Calculated properties

Within r2SCAN meta-GGA, KTlBiH (P3m1, No. 156) is found to have a K_0 of 18 GPa.
Within MACE-MPA-0 (machine-learned potential), Cd6MnTe7 (R3m, No. 160) is found to have a formation enthalpy of -0.44 eV per atom.
Within MACE-MPA-0+D3(BJ) (machine-learned potential), trigonal Se (P3121) is found to have a shear modulus (VRH average) of 7.23 GPa, a Hill-averaged Young's modulus of 19.41 GPa, an energy difference ΔE with respect to the P3221 phase of 0.00 meV per atom and a Poisson's ratio (Voigt–Reuss–Hill average) of 0.343. In experiments on Se (P3121), the shear modulus is 9 GPa, the Young's modulus is 23.4 GPa (trigonal, isotropic value calculated from elastic data) and the Poisson's ratio is 0.27.
Within DFT (PBEsol), GdCoGe3 (I4mm, No. 107) (at the lattice parameters of LaCoGe3) is found to have a calculated E_g of 0.00 eV.
TiMoReS6 (P3m1, No. 156) (under an applied pressure of 1 GPa) was studied in r2SCAN meta-GGA, where its mean density of states in a window of roughly ±0.2 eV centred on E_F equals 0.329 states/eV per atom, its degree of spin polarisation around E_F equals 50.24 % and its highest spin moment of any atom equals 0.478 μB.
Within rVV10, C16F8I2 (P21/c) (at 2 GPa) (remark: doubtful) is found to have a hole conductivity effective mass (directional harmonic mean) of 2.320 m₀.
Within PET-OMAD-S (machine-learned potential), Pd3In (Pm-3m, No. 221) (under biaxial strain of +1.2% in the (110) plane) is found to have a volume of 15.8 Å³ per atom.
Within SevenNet-0 (machine-learned potential), BeAg2GeO4 (I-4) is found to have a volume of 12.2 Å³ per atom.